Computed values

Formula & Symmetry & Case & Method & Remark & Result \\
\hline
amorphous oxide of In and Zn in the atomic ratio 1:2 & - & O atom (bonded to 2 In and 2 Zn; 2.73 Å from the defect) at interstitial H (charge -1; as H on metal; nearest metals In at 1.9 Å, In at 1.9 Å, In at 3.1 Å, Zn at 3.1 Å and Zn at 3.2 Å) & HSE06 on r2SCAN geometries & such values missed their lab check; a learned potential made the glass; usually not the lowest form at this charge; the sign means little, as η is near 1 & ¹⁷O quadrupole coupling C_Q (eQV_zz/h) -2.26 MHz \\
gaseous CoCl2(C2H4) & - & name: dichloro(ethylene)cobalt & CCSD(T)//ωB97X-D3(BJ) & not checked against measurements; spin-contaminated & adiabatic EA 2.58 eV; vertical detachment energy (VDE) of the anion 3.13 eV \\
amorphous oxide of In and Ga in the atomic ratio 1:5 & - & O atom (bonded to 1 In and 2 Ga at 1.84 to 2.15 Å), defect-free, quenched sample 2 & LAK on r2SCAN geometries & such values missed their lab check; a learned potential made the glass & ¹⁷O quadrupole coupling C_Q (eQV_zz/h) 4.26 MHz \\
second transition state in the aqueous oxidation of the Si-Si bond of Si(OSiH3)3-SiH3 (a cluster model of silicon under its native oxide) by HO2⁻ & - & 3 further explicit waters, etchant at 1 mol/L, multistep oxidation; at this point: Si-O forms, Si-Si breaks, O-O breaks and H transfer & ωB97M-V/SMD//B3LYP-D4 & - & bond order (Wiberg) of the Si–Si linkage to the departing fragment 0.63; partial charge on the central Si from IAO population analysis 1.59 e; IAO atomic charge on the departing Si atom 0.35 e \\
cristobalite-like germanium diselenide & I$\bar{4}$2d, #122 & germanium-site chromium, with the pure elements as reservoirs & HSE06 & a hybrid suits this metal reservoir poorly; not checked against measurements & midgap formation energy 0.09 eV; q minimizing the formation energy E$_f$(q) at E$_F$ = E$_g$/2 above the VBM -1 e; defect formation energy ΔH$_D$,q (q = +1, E$_F$ = E$_V$) 0.36 eV; defect formation energy ΔH$_D$,q (q = 0, E$_F$ = E$_V$) 0.39 eV; defect formation energy ΔH$_D$,q (q = -1, E$_F$ = E$_V$) 1.33 eV; defect formation energy ΔH$_D$,q (q = -2, E$_F$ = E$_V$) 3.22 eV \\
reduced-density amorphous InGaZnO$_4$ (ρ = 5.53 g cm⁻³) & - & Zn atom (neighbours O at 1.89, 1.94, 2.02 and 2.06 Å; nearest metal In at 3.06 Å), defect-free, quenched sample 4 & r²SCAN & not checked against measurements; a learned potential made the glass & initial-state ΔBE(Zn 1s) vs. the Zn mean in the defect-free film 0.03 eV \\
aqueous conversion of [WO2(C3H3O4)2(H2O)] (distorted octahedral, singlet, ligand bound by 3 carboxyl O, protonated at carboxyl O ×2) to [WO2(C3H3O4)2] (octahedral, singlet, ligand bound by 4 carboxyl O, protonated at carboxyl O ×2) & - & balanced by liquid water; ligand, in any protonation state: malonate & PBE0-D3(BJ)/SMD//B3LYP-D4 with no outer waters & not checked against measurements & standard-state Gibbs free energy change (25 °C) -13.2 kJ mol⁻¹ \\
PdSi & Pnma & Pd-Si divacancy & r²SCAN & not checked against measurements; a lower path may exist & activation volume for migration along the a axis -3.7 Å^3; harmonic transition state theory (hTST) attempt frequency for jumps along a 150 THz; magnitude of the imaginary frequency at the saddle point for migration along a 2.2 THz \\
C(CH$_2$CH$_3$)(O)CCCHCH ring adsorbed on Ru(10$\bar{1}$5) & - & - & RPBE//rev-vdW-DF2 & the same calculation in rev-vdW-DF2 missed its lab check & formation energy referenced to gas-phase CH$_4$, H$_2$O and H$_2$ 8.87 eV \\
bare W(110) & - & C atom (in C4H9S; bonded to 2 H, C and S) of reacted BuSH (split into C4H9S (on W) and H (on W)), coverage 0.88 per nm² & PBEsol ΔSCF on r2SCAN+rVV10 geometries & its lab check passed, but had no case like this; other products may be lower & carbon 1s electron binding energy below the Fermi level after calibration against a single experimental peak 284.96 eV \\
beta-silicon nitride & - & silicon-site carbon adjacent to silicon-site boron, charge 0, spin 1/2, about C1 symmetry, nucleus: Si with 4 N at 1.72 to 1.73 Å, 1.72 Å from the atom with the most spin, the lower in isotropic coupling's size of 2 such & DD-PBE0 on HSE06 geometries & - & spin density integrated over the atom's Voronoi cell 0.011 electrons \\
AgMgLa & P$\bar{6}$2m, #189 & r2SCAN structure & HSE06 & - & average Fermi velocity 3.78 ×10⁵ m/s \\
self-trapped holes (a peroxide at charge +2) in amorphous In-Ga-Zn oxide (In:Ga:Zn = 2:3:1) & - & on atoms within a few Å of an O site at the top of the valence band, originally bonded to Ga at 1.79 Å, In at 2.06 Å & HSE06 & a learned potential made the glass; not checked against measurements, and a related check on crystals missed; a single hole may be bound too weakly; one site in one model; includes a lasting rearrangement of the glass & effective correlation energy U_eff -0.88 eV \\
BOC(CF3)(CHC(CF3)(O)) adsorbed on Ir(111) & - & - & rev-vdW-DF2 & - & smallest bond length between B of the adsorbate and Ir of the surface 2.10 Å; smallest bond length between C of the adsorbate and Ir of the surface 2.13 Å; smallest bond length between O of the adsorbate and Ir of the surface 2.00 Å; d(B–O) in the adsorbate 1.38 Å; longest oxygen-carbon bond length in the adsorbate 1.46 Å; d$_{max}$(C-C) within the adsorbate 1.56 Å \\
neodymium-doped wurtzite GaN (8.33% of cation sites) & - & stress-free, one quasi-random Ga44Nd4N48 cell & HSE06 & not checked against measurements & kt² 2.6 % \\
MoO$_2$Cl$_2$* + H* → MoO$_2$Cl* + HCl* on Si-terminated tetragonal MoSi$_2$(112) & - & - & r2SCAN+rVV10//rev-vdW-DF2 & the same calculation in rev-vdW-DF2 missed its lab check; a lower path, on which other bonds change too, may exist; only an estimate, as no saddle converged & E$_a$ relative to separately adsorbed reactants 2.17 eV \\